Calculated properties

VCoRu2 [P4/mmm] was studied in DFT-r2SCAN, where its mean atomic spin moment of cobalt including its induced spin density equals 1.09 Bohr magnetons.
Within r²SCAN+U, TiBO3 [C2/c] is found to have a mean atomic spin moment of titanium including its induced spin density of 1 Bohr magnetons.
Ba2PdScO6 [Fm-3m] was studied in DFT-r2SCAN, where its mean atomic spin moment of palladium including its induced spin density equals 1 Bohr magnetons.
CsHg2VCl8 [P-1] was studied in r²SCAN+rVV10, where its mean atomic spin moment of vanadium including its induced spin density equals 2 Bohr magnetons.
SrMg2ReN4 [Pmn21] was studied in DFT-r2SCAN, where its mean atomic spin moment of rhenium including its induced spin density equals 1 Bohr magnetons.
Within r²SCAN+U, EuSi2 [P6/mmm] is found to have a mean atomic spin moment of europium including its induced spin density of 7.05 Bohr magnetons.
Ba5Ho8Mn4O21 [I4/m] was studied in r²SCAN+U, where its mean atomic spin moment of manganese including its induced spin density equals 5 Bohr magnetons.
Within DFT-r2SCAN, Sr2TiIrO6 [C2/m] is found to have a mean atomic spin moment of iridium including its induced spin density of 0.99 Bohr magnetons.
Cs3Hg2MnCl9 [R-3m] was studied in r²SCAN+U+rVV10, where its mean atomic spin moment of manganese including its induced spin density equals 5 Bohr magnetons.
Within r²SCAN+rVV10, KOsH2Cl8 [P-1] is found to have a mean atomic spin moment of osmium including its induced spin density of 3 Bohr magnetons.
Within r²SCAN+U, MnAl2TiO6 [R3] is found to have a mean atomic spin moment of manganese including its induced spin density of 5 Bohr magnetons.
Within DFT-r2SCAN, high-pressure cubic PdF2 is found to have a mean atomic spin moment of palladium including its induced spin density of 2 Bohr magnetons.
Within DFT-r2SCAN, Sr3GdRhO6 [R-3c] is found to have a mean atomic spin moment of gadolinium including its induced spin density of 7 Bohr magnetons.
Within DFT-r2SCAN, VMoN2 [P63/mmc] (remark: With all its spins parallel, the crystal lies 107 meV per spin above this order in r2SCAN, which is far less than in the model. So its spins don't follow the model, and none of these values can be relied on) is found to have a mean atomic spin moment of vanadium including its induced spin density of 1.45 Bohr magnetons.
Within DFT-r2SCAN, Ba2TaMoO6 [Fm-3m] is found to have a mean atomic spin moment of molybdenum including its induced spin density of 2.83 Bohr magnetons.
RhPd6Ag [C2/m] was studied in DFT-r2SCAN, where its mean atomic spin moment of rhodium including its induced spin density equals 1.41 Bohr magnetons.